When trigonal Ti5Na4O12 is calculated with r²SCAN, the enthalpy of formation is -2.98 eV per atom. We ran r²SCAN on HgSr2P2 [#139] and found that its mass per unit volume is 4.67 g/cm3, its E_compound − E_competing phases is 22 meV/atom and its cohesive energy (E_coh) is 3.15 eV per atom. When Ta2MgN3 (11-20) [#193] is calculated with r²SCAN, the surface energy σ is 2.38 J m⁻². When Fe5Si2B [#140] is calculated with PBEsol+DMFT at 600 K with a fixed double counting, paramagnetic, the gap in the paramagnetic DMFT spectral function is 0.0 eV, the mass renormalisation factor within DMFT is 2.26, the DMFT electronic specific heat coefficient per formula unit is 70.0 mJ/(mol K²), the maximum root-mean-square z component of the instantaneous local moment in DMFT is 1.98 μ_B and the largest long-lived local moment along one axis in paramagnetic DMFT is 1.07 μ_B. We ran HSE on MgY6Si2Se14 [#143] and found that its theoretical Eg^dir is 2.91 eV. We ran r²SCAN on InTl2LiF6 [#225] and found that its mass per unit volume is 7.24 g/cm3, its E_compound − E_competing phases is -3 meV/atom and its cohesive energy (E_coh) is 3.90 eV per atom. When SrAu3Ga4 [P4/mmm] is calculated with the RPA on formation and cohesion (on r2SCAN's orbitals), the RPA atomization energy per atom is 3.21 eV per atom and the energy of formation from the elements within the RPA is -0.428 eV per atom. We ran r²SCAN on Na2MgS2O8 (01-11) [#147] and found that its surface energy σ is 0.30 J m⁻². We ran r2SCAN+U on Co2As2O5 [#15] and found that its enthalpy of formation is -1.20 eV per atom. When MnCu2Ag [Fm-3m] is calculated with r²SCAN, the enthalpy of formation is 0.08 eV per atom. We ran r2SCAN+DMFT at 600 K with a fixed double counting, paramagnetic on Ta2BC [Cmcm] and found that its gap in the paramagnetic DMFT spectral function is 0.0 eV, its mass renormalisation factor within DMFT is 1.05, its DMFT electronic specific heat coefficient per formula unit is 3.0 mJ/(mol K²), its equal-time local moment from DMFT is 1.652 μ_B and its local magnetic moment at long times in dynamical mean-field theory is 0.08 μ_B. We ran r²SCAN on Sn2Fe2Sr2N [#12] and found that its largest local moment is 2.50 μ_B, its spontaneous magnetization is 0.00 T, its Fermi-level spin polarization magnitude is 0.00 % and its energy advantage of parallel spin alignment over the best alternative arrangement is -354 meV per magnetic atom.